DFT results

## second intermediate (Int2) for OH⁻ attack on SiH<sub>2</sub>(OH)-SnH<sub>3</sub> (a cluster representing SiGeSn) leading to Si–Sn bond rupture in water, 3 further explicit waters, etchant at 1 mol/L, associative path; at this point: with the bond broken and a new group on the center
B3LYP-D4/C-PCM results
d(Si–Sn) for the bond to the leaving group: 5.174 angstrom

## second intermediate (Int2) for HF<sub>2</sub>⁻ attack on SiF<sub>3</sub>-SnH<sub>3</sub> (a cluster representing SiGeSn) leading to Si–Sn bond rupture in water, 3 further explicit waters, etchant at 1 mol/L, associative path; at this point: adduct
B3LYP-D4/C-PCM results
d(Si–Sn) for the bond to the leaving group: 2.677 angstrom